First-principles data

Calculations on intermetallic AgIn3Sn2 (space group No. 65) with r2SCAN yield a D(EF) with spin-orbit interaction of 0.42 per eV per atom.
With r2SCAN, we obtain for Nb3Pt4Ga2 (space group C2/m) a D(EF) with spin-orbit interaction of 0.33 per eV per atom.
With r2SCAN, we obtain for intermetallic CoRh9Pt2 (space group No. 123) a D(EF) with spin-orbit interaction of 1.20 per eV per atom and an E_coh (SOC) of 5.20 eV/atom.
With r2SCAN, we obtain for intermetallic PaTi6Sn4 (space group No. 166) a D(EF) with spin-orbit interaction of 0.69 per eV per atom.
Calculations on ScRuSb (scandium ruthenium antimonide) (space group No. 189) with r2SCAN yield a D(EF) with spin-orbit interaction of 0.36 per eV per atom.
With r2SCAN, we obtain for intermetallic AuZnAl4 (space group No. 123) a D(EF) with spin-orbit interaction of 0.20 per eV per atom.
With r2SCAN, we obtain for intermetallic VPd6Au (space group No. 123) a D(EF) with spin-orbit interaction of 0.99 per eV per atom.
Calculations on intermetallic Ti2Ir3Al2 (space group No. 166) with r2SCAN yield a D(EF) with spin-orbit interaction of 0.39 per eV per atom and an E_coh (SOC) of 6.04 eV/atom.
Calculations on Co2MnTe6 (space group C2/m) with r2SCAN+rVV10 yield a D(EF) with spin-orbit interaction of 0.35 per eV per atom.
With r2SCAN, we obtain for Sr2AuNpS5 (strontium gold neptunium sulfide) (space group No. 36) a D(EF) with spin-orbit interaction of 0.34 per eV per atom.
With r2SCAN, we obtain for Ba3Au2Ge4 (barium gold germanide) (space group No. 12) a D(EF) with spin-orbit interaction of 0.55 per eV per atom.
With r2SCAN, we obtain for VW2Si6 (vanadium tungsten silicide) (space group No. 21) a D(EF) with spin-orbit interaction of 0.24 per eV per atom and an E_coh (SOC) of 5.62 eV/atom.
With r2SCAN+rVV10, we obtain for Sr2BiSnS5 (strontium bismuth tin sulfide) (space group No. 36) a D(EF) with spin-orbit interaction of 0.19 per eV per atom.
With r2SCAN, we obtain for intermetallic Sc3Ir2Cu (space group No. 65) a D(EF) with spin-orbit interaction of 0.54 per eV per atom and an E_coh (SOC) of 5.63 eV/atom.
Calculations on Mg3PdPt2 (space group P4/mmm) with r2SCAN yield a D(EF) with spin-orbit interaction of 0.21 per eV per atom.
Calculations on Ca2Pd3PtAs4 (calcium palladium platinum arsenide) (space group No. 115) with r2SCAN yield a D(EF) with spin-orbit interaction of 0.41 per eV per atom.
With r2SCAN+rVV10, we obtain for H1 K1 Po1 (space group No. 6) a D(EF) with spin-orbit interaction of 0.35 per eV per atom.
With r2SCAN, we obtain for NaSr3PtO6 (sodium strontium platinum oxide) (space group No. 167) a D(EF) with spin-orbit interaction of 0.34 per eV per atom.
Calculations on intermetallic Sr3La2Pt4Zn2 (space group No. 164) with r2SCAN+rVV10 yield a D(EF) with spin-orbit interaction of 0.47 per eV per atom.
Calculations on BaPtP (barium platinum phosphide) (space group No. 187) with r2SCAN yield a D(EF) with spin-orbit interaction of 0.52 per eV per atom.
With r2SCAN+rVV10, we obtain for Mn3PtTe8 (manganese platinum telluride) (space group No. 166) a D(EF) with spin-orbit interaction of 0.37 per eV per atom.
Calculations on BaAu2Sn4 (space group P42/mnm) with r2SCAN yield a D(EF) with spin-orbit interaction of 0.44 per eV per atom.
Calculations on YIrGe (yttrium iridium germanide) (space group No. 62) with r2SCAN yield a D(EF) with spin-orbit interaction of 0.32 per eV per atom.
Calculations on CaAg4Sb2 (calcium silver antimonide) (space group No. 166) with r2SCAN yield a D(EF) with spin-orbit interaction of 0.13 per eV per atom.
Calculations on intermetallic ScHfNi2Al4 (space group No. 38) with r2SCAN yield a D(EF) with spin-orbit interaction of 0.24 per eV per atom and an E_coh (SOC) of 4.86 eV/atom.
With r2SCAN, we obtain for LiCePu2S4 (space group P2/m) a D(EF) with spin-orbit interaction of 0.70 per eV per atom.
Calculations on ordered TaGa1.5Al1.5 (space group No. 115) with r2SCAN yield a D(EF) with spin-orbit interaction of 0.12 per eV per atom.
With r2SCAN, we obtain for CoBiAs (space group P21/c) a D(EF) with spin-orbit interaction of 0.09 per eV per atom.
Calculations on Cu4 O2 P4 Th3 (space group No. 139) with r2SCAN yield a D(EF) with spin-orbit interaction of 0.20 per eV per atom.
Calculations on intermetallic NbNiSn (space group No. 216) with r2SCAN yield a D(EF) with spin-orbit interaction of 1.13 per eV per atom.
With r2SCAN, we obtain for intermetallic Ni12PtGa3 (space group No. 123) a D(EF) with spin-orbit interaction of 0.84 per eV per atom.
With r2SCAN, we obtain for intermetallic AgAu12In6 (space group No. 2) a D(EF) with spin-orbit interaction of 0.34 per eV per atom.